Formula, Space group, Case, Method, Remark, Surface energy σ [J/m²]
MgHgTe2, P-4m2, (001) surface, r²SCAN, may be polar, 1.0
Hg2GeSiSb4(123), "I-4, tetragonal", -, r²SCAN+rVV10, -, 0.5
GaSrGeH(01-12), "P3m1, trigonal", -, r²SCAN+rVV10, may be polar, 1.1
HfFe6Ge6, P6/mmm, (0001) surface, r²SCAN, -, 1.3
La3ZrSb5, P63/mcm, (21-30) surface, r²SCAN+rVV10, -, 0.9
PtFeZr4(101), "I422, tetragonal", -, r²SCAN, -, 1.9
Ga3CuMg3(20-1), "C2/m, monoclinic", -, r²SCAN, -, 0.8
ZnPdHo(10-10), "P-62m, hexagonal", -, r²SCAN, -, 1.3
CdBeSi2As4(100), "I-4, tetragonal", -, r²SCAN, -, 0.7
Al3Zr3C(331), "Fd-3m, cubic", -, r²SCAN, -, 1.9
Ba2BiInSe5, Cmc21, (001) surface, r²SCAN, -, 0.6
GaSc3S(103), "Pnma, orthorhombic", -, r²SCAN, -, 1.3
InMg2LiTe4(101), "I-42m, tetragonal", -, r²SCAN+rVV10, -, 0.5
W5Ta7(111), "P4/mmm, tetragonal", -, r²SCAN, -, 3.1
FeAsTe(010), "P21/c, monoclinic", spin-paired calculation, r²SCAN+rVV10, -, 1.3
Al2Lu4O9(001), "P21/c, monoclinic", -, r²SCAN, -, 1.3